Simulation summary

| Formula | Symmetry | Theory | Magnetization M [Bohr magnetons per atom] |
|---|---|---|---|
| orthorhombic YZr5O9Se2F | Pmm2 | DFT-r2SCAN | 0.00 |